Simulation summary

trigonal Mg2HgZn3O6 [P3m1] / PBEsol (remark: without LO-TO splitting) / highest zone-center phonon: 612 cm⁻¹